First-principles data

According to rVV10, a neutral Mo vacancy (next to 2 S, 2 Se and 2 Te) in Mo4SSe3Te4 (P1) (24-atom cell) (remark: doubtful: it relaxed to a cell whose proportions differ from the given one's by over 8%) has a calculated HOMO-LUMO energy gap ΔE_HL of 0.125 eV.

According to r2SCAN, Al substituting for W in D019 WIr3 (P63/mmc) (1 in 6) has an average DOS within approximately ±0.4 eV of the Fermi level of 0.429 states/eV per atom.